r²SCAN+rVV10 run on bare TiN(100) surface, reaction MoCl5 → MoCl4* + Cl* at a full inhibitor layer of acetylacetone (enol) (bound by Hacac → C5H7O2* + ½ H2; 3.4 per nm²), in-plane cell area 1.78 nm² finished: qB(reacting Ti, TS) from Bader charge analysis = 1.95 e, qB(reacting Mo, TS) from Bader charge analysis = 1.69 e, qB(reacting Cl, TS) from Bader charge analysis = -0.70 e